| Compound | Symmetry | Case | Method | Remark | Hole mass (harmonic mean over directions) [m_e] |
|---|---|---|---|---|---|
| LiScO₂ (lithium scandate) | Pnma, #62 | - | DFT-PBEsol | doubtful | 0.978 |
| SnSiO₄ | P3̄m1, #164 | - | DFT-PBEsol | doubtful | 2.349 |
| CsPb2Cl5 | I4/mcm | at 3 GPa | DFT-PBEsol | - | 1.502 |
| Ga₂Al₃AsSb₄ | Imm2, #44 | - | DFT-PBE | - | 0.090 |